## amorphous InGaZnO4 (cooled at 270 K/ps), O atom (bonded to 2 In and 1 Ga at 1.82 to 2.20 Å), defect-free, quenched sample 4
r2SCAN results
remark: such values missed their lab check; a learned potential made the glass; the sign means little, as η is near 1
¹⁷O quadrupole coupling constant (C_Q): 5.02 MHz
ηQ: 0.92